IrSi (P2₁/c, No. 14), +2.4% biaxial strain in the (001) plane; HSE06; E_strained − E_unstrained 18.60 meV per atom; mean in-plane normal stress in the tension-positive convention 8.831 GPa
YSc₄Ir₅ (P4/mmm, No. 123), +2.4% biaxial strain in the (001) plane; r2SCAN (remark: doubtful: the k-mesh, or the interpolation on it, may be too coarse); E_strained − E_unstrained 16.48 meV per atom; mean in-plane normal stress in the tension-positive convention 5.313 GPa
TiNbO₄ (I4̄m2, No. 119), +2.25% shear strain between [100] and [001]; MACE-MPA-0 (machine-learned potential); E_strained − E_unstrained 0.725 meV per atom; tangential stress 0.831 GPa
SiSb4Te7 (P-3m1), -2.4% biaxial strain in the (0001) plane; r2SCAN+rVV10; E_strained − E_unstrained 9.773 meV per atom; mean in-plane normal stress in the tension-positive convention -2.124 GPa
B1 YN, +1.6% biaxial strain in the (110) plane; r2SCAN; E_strained − E_unstrained 8.485 meV per atom; mean in-plane normal stress in the tension-positive convention 5.877 GPa
Sb₄SSe₃Te₂ (R3m, No. 160), -3% biaxial strain in the (0001) plane; rev-vdW-DF2; E_strained − E_unstrained 13.99 meV per atom; mean in-plane normal stress in the tension-positive convention -2.706 GPa
Nb₃MoRu₂ (P4/mmm, No. 123), -1% biaxial strain in the (001) plane; MACE-MPA-0 (machine-learned potential); E_strained − E_unstrained 3.440 meV per atom; mean in-plane normal stress in the tension-positive convention -3.269 GPa
CdCN₂ (R3̄m, No. 166), -2.4% biaxial strain in the (0001) plane, other dimensions held; vdW-DF3-opt1; E_strained − E_unstrained 9.509 meV per atom; mean in-plane normal stress in the tension-positive convention -4.896 GPa
Cu2HgSiO4 (Pmn21), -2.25% uniaxial strain along [010]; PBEsol; E_strained − E_unstrained 1.628 meV per atom; σ_uniaxial (tensile > 0) -1.623 GPa
Ni₃CuAl₂ (P3m1, No. 156), +2.4% biaxial strain in the (11-20) plane, other dimensions held; EAM (force field) (remark: doubtful: it relaxed to a cell whose proportions differ from the given one's by over 8%); E_strained − E_unstrained 7.325 meV per atom; mean in-plane normal stress in the tension-positive convention 3.794 GPa
GeBi₂Se₄ (R3̄m, No. 166), +1.6% biaxial strain in the (0001) plane, other dimensions held; PET-OMat-S (machine-learned potential); E_strained − E_unstrained 3.665 meV per atom; mean in-plane normal stress in the tension-positive convention 1.279 GPa
Sc₂GaF₉ (P3̄m1, No. 164), -3.6% uniaxial strain along [0001]; r2SCAN; E_strained − E_unstrained 4.287 meV per atom; σ_uniaxial (tensile > 0) -2.241 GPa